Computed values

S6Se4W5 (space group Cm, monoclinic), (001) biaxial strain, ε = -2.4% by GFN1-xTB (tight binding) → hole effective mass (harmonic mean over directions) 0.624 m_e, strain energy 9.188 meV atom⁻¹, average in-plane normal stress (+ tensile, − compressive) -3.803 GPa
Zn2Te3O8 (space group C2/c), +1% biaxial strain in the (001) plane by LAK (remark: doubtful) → hole effective mass (harmonic mean over directions) 4.238 m_e
GeMg2O6Zr (space group R3, rhombohedral) by vdW-DF-cx (remark: doubtful) → hole effective mass (harmonic mean over directions) 1.737 m_e
FeRuSe4 (space group P2/m, monoclinic) by DFT-PBE → hole effective mass (harmonic mean over directions) 0.784 m_e
SnGeSe4, sheet, +2.4% biaxial strain in its plane by DFT-PBEsol → hole effective mass (harmonic mean over directions) 0.368 m_e, strain energy 11.63 meV atom⁻¹, mean in-plane stress (σ_xx + σ_yy)/2 (negative in compression) 1.935 N/m
S4SiSn (space group P-4m2, tetragonal) by r2SCAN+rVV10 → hole effective mass (harmonic mean over directions) 1.053 m_e, G_Hill 17.90 GPa, aggregate Young's modulus Y (VRH) 45.37 GPa, stiffness matrix element C11 142.9 GPa, stiffness matrix element C12 -2.35 GPa
B3O6Sb (space group C2, monoclinic) by DFT-PBEsol (remark: doubtful) → hole effective mass (harmonic mean over directions) 2.459 m_e
GaInO6Sc2 (space group R3, rhombohedral), (11-20) biaxial strain, ε = +2% by DFT-PBEsol (remark: doubtful) → hole effective mass (harmonic mean over directions) 1.772 m_e
Ge3Si7 (space group Imm2, orthorhombic) by GFN1-xTB (tight binding) (remark: doubtful: the gap is so narrow that the bands may be inverted) → hole effective mass (harmonic mean over directions) 0.222 m_e
Hf2N2O (space group Cm), +4.5% shear strain between [010] and [100] by DFT-PBE → hole effective mass (harmonic mean over directions) 1.144 m_e
AlBi2O6Sc (space group R3, rhombohedral), (0001) biaxial strain, ε_∥ = +3%, ε_⊥ = 0 by AM05 → hole effective mass (harmonic mean over directions) 3.284 m_e
KSbO3 (space group R-3), +4.5% shear strain between [0001] and [11-20] by DFT (LDA) (remark: doubtful) → hole effective mass (harmonic mean over directions) 3.606 m_e